interstitial C at the asymmetric 35.4° grain boundary (1 -4 1)/(-11 -4 5) (Σ27) in bcc W (site ranked 1 of 77 from the most stable by a learned potential, 0.78 solute atoms per nm²) was studied in r2SCAN (remark: the solute changed the boundary's structure), where its minimum C-W distance equals 2.11 Å, its QTAIM (Bader) atomic charge of the C solute equals -1.65 e and its Voronoi atomic volume at the carbon solute equals 10.9 Å^3.